* Ag6BrClCr2O8 in #99, uniaxially strained by -1% along [100]: PET-MAD-S 1.6+D3(BJ) (machine-learned potential) average volume per atom 15.8 Å³ per atom
* cubic BiLi3 in #225: PBE+D3 average volume per atom 18.1 Å³ per atom
* Nb-Co-Al compound NbCoAl10 in #148: DFT (PBEsol) average volume per atom 15.2 Å³ per atom
* hafnium vanadium selenide (HfVSe4) in #65: PET-OMat-S (machine-learned potential) average volume per atom 23.8 Å³ per atom
* yttrium titanium oxide (Y3TiO6) in #189, biaxial ε_∥ = +1%, (0001) plane: r2SCAN meta-GGA average volume per atom 17.3 Å³ per atom
* FeMnP2S6 in #5, uniaxially strained by +0.75% along [010]: rev-vdW-DF2 average volume per atom 19.1 Å³ per atom
* GaAl2PAs2 in P3m1: PET-MAD-S 1.6 (machine-learned potential) average volume per atom 22.0 Å³ per atom
* indium aluminum nitride (InAl3N4) in #156, biaxial ε_∥ = -1%, (0001) plane: DFT (PBE) average volume per atom 11.8 Å³ per atom